{"formula": "CO adsorbed on Ir(100)", "xc": "rev-vdW-DF2", "remark": "this method missed its lab check", "energy of adsorption (negative = exothermic) [eV]": -2.24, "formation energy E_f with respect to gaseous CH4, H2O and H2 [eV]": 0.51}
{"formula": "(CH3)3CNH2 adsorbed on Mo(110) precovered with 1.7 C6H6 per nm²", "case": "1.75 nm² cell", "xc": "RPBE//rev-vdW-DF2", "remark": "the same calculation in rev-vdW-DF2 missed its lab check on clean surfaces", "energy of adsorption (negative = exothermic) [eV]": 0.01}